1. bare Mo(110) slab, full inhibitor layer of pinacolborane (bound by HBpin → BC6H12O2* + ½ H2), 1.54 nm² cell, 2.6 molecules per nm²: r²SCAN+rVV10 (remark: this form may be reached only by further steps) mean B-Mo bond length to the surface 2.36 Å, mean O-Mo bond length to the surface 2.23 Å, mean C-Mo bond length to the surface 2.39 Å, mean fragment charge (Bader) for the largest adsorbed piece of a molecule -1.24 e, change in cell dipole moment relative to the uninhibited surface, positive with the positive end outward 1.85 e Å